[r2SCAN] Sc3Ni2In3(21-31) slab (P-62m, hexagonal), non-spin-polarized: surface energy γ = 1.36 J/m^2
[r2SCAN] LaPt8 (I4/mmm): volume = 16.8 Å3/atom